Calculations on orthorhombic Pca2_1 Hf₀.₅Zr₀.₅O₂ with La and Ti on 12.5% and 6.25% of the cation sites and compensating V_O on 3.12% of the O sites (cell and ions relaxed to zero stress, single Hf₁₃Zr₁₃La₄Ti₂O₆₂ SQS cell, single-domain state, 1 along the long axis, 3 along P measured from the fluorite phase) with hybrid DFT (HSE06) (remark: not checked against measurements) yield a piezoelectric tensor element e31 of -0.66 C/m2, a piezoelectric tensor element e32 of -0.61 C/m2, a piezoelectric tensor element e15 of 0.07 C/m2 and a piezoelectric tensor element e24 of 0.68 C/m2.